DFT results

Crystal; Space group; System; Functional; Remark; Result; lab value
wolframite-type magnesium molybdate; -; -; r2SCAN; -; static permittivity 14.5; MgMoO4 (C2/m): static permittivity 7.07 (ceramic, microwave frequency)
Ge₃TeSe₂; P2₁/m; -; r2SCAN+SOC; The undoped crystal's own electrons and holes change the coefficient by 10 μV/K or more up to 10¹⁸ per cm³ at 300 K, up to 10¹⁹ at 600 K and up to 10²⁰ at 900 K, and the second set's often at heavier doping and lower temperature too. Those values, of which some even have their sign reversed, hang on the gap, and on giving electrons and holes the same relaxation time. r2SCAN usually makes a gap too narrow. HSE06 gives these bands a gap of 0.42 eV; "undoped Seebeck coefficient with scattering by density of states (300 K) -363 μV/K; undoped Seebeck coefficient with scattering by density of states (600 K) -179 μV/K; undoped Seebeck coefficient with scattering by density of states (900 K) -94 μV/K"; -
C₁₂H₈CoN₁₀; C2/m; -; r2SCAN+rVV10; -; site moments (Co) 0.93 μB; -
In2AlAsSe3; Cm; -; r2SCAN+rVV10; -; isochoric specific heat at 298 K 0.287 J/(g K); -
fingerite (V₆Cu₁₁O₂₆); -; -; r2SCAN; -; net moment 0.00 μB per atom; -
perovskite terbium manganite; -; -; r2SCAN+U and HSE06; -; highest polar longitudinal frequency 703 cm-1; -
ordered MgHf₀.₅Ti₀.₅N₂; P2/m; hole carriers; HSE06+SOC; -; "Seebeck coefficient at 300 K (doping 1e+18 per cm³) 457 μV/K; Seebeck coefficient at 300 K (doping 1e+19 per cm³) 268 μV/K; Seebeck coefficient at 300 K (doping 1e+20 per cm³) 129 μV/K; Seebeck coefficient at 300 K (doping 1e+21 per cm³) 66 μV/K"; -
neodymium diselenide; P2₁/c; T/K = 300; r2SCAN+rVV10; -; "frequency below which heat is carried (50%) 49 cm-1; frequency below which heat is carried (90%) 119 cm-1"; -
MgZnTe2; P3m1; holes; HSE06+SOC; -; highest power factor over relaxation time (with a coefficient of at least 100 microvolt per K, 300 K) 5.5 ×10¹⁰ W/(m K² s); -
InGe₂NbO₈; I4̄m2; -; r2SCAN; -; static permittivity 16.5; -
glaserite-type V₂YK₃O₈; -; -; r2SCAN; -; "strongest infrared line 760 cm-1; strongest infrared line's intensity 6150 km/mol; total infrared intensity 11215 km/mol; highest polar longitudinal frequency 1011 cm-1"; -
VTaAg₆S₈; P4̄m2; -; r2SCAN+rVV10; -; "rms displacement along one axis at 0 K (Ag) 0.055 Å; rms displacement along one axis at 0 K (Ta) 0.034 Å; rms displacement along one axis at 0 K (V) 0.043 Å; rms displacement along one axis at 0 K (S) 0.055 Å"; -
cubic Cr₃B₇O₁₃Br boracite; -; -; r2SCAN+U and HSE06; signs depend on the cell's orientation; piezoelectric stress coefficient (e14) 0.50 C/m²; -
lithium niobate-type zinc metagermanate; -; T/K = 300; r2SCAN; -; "cubic forces at classical thermal displacements percent of harmonic 13; four phonon percent of heat carrying phonons scattering 8; tunnelling percent of conductivity 5"; -
CdAg₂SiSe₂S₂; Fmm2; conduction electrons; r2SCAN+SOC; -; "Seebeck coefficient at 600 K (doping 1e+18 per cm³) -361 μV/K; Seebeck coefficient at 600 K (doping 1e+19 per cm³) -177 μV/K; Seebeck coefficient at 600 K (doping 1e+20 per cm³) -57 μV/K"; -
CaLaON; P4/mmm; holes; HSE06+SOC; -; "highest power factor over relaxation time (with a coefficient of at least 100 microvolt per K, 300 K) 5.0 ×10¹⁰ W/(m K² s); highest power factor over relaxation time (with a coefficient of at least 100 microvolt per K, 600 K) 23 ×10¹⁰ W/(m K² s)"; -